First-principles data

Q: What does r2SCAN-D4/SMD//B3LYP-D4 give for the aqueous reaction H2O2 + Mo(O)2(OH)(OMo(O)2(OH)) → Mo(O)2(OH)2 + Mo(O)2(OH)(OOH) (undissociated molecules at 1 mol/L in pure water, no explicit solvent) (remark: checked against only a few measurements)?
A: The Gibbs energy of reaction at 25 °C is 7.5 kJ/mol.